Calculated properties

Crystal & Space group & Theory & Area of the smallest interface cell matching the GaN(0001) substrate to within 2% [Å²] & Lattice mismatch strain with the GaN(0001) substrate at the best simple match [%] \\
\hline
SrZn2O3 & Cmc21 & r²SCAN & 219 & 5.2 \\
orthorhombic BiNbO$_{4}$ & - & r²SCAN & 114 & 11.5 \\
orthorhombic RbOCN & #46 & r²SCAN & 140 & 11.7 \\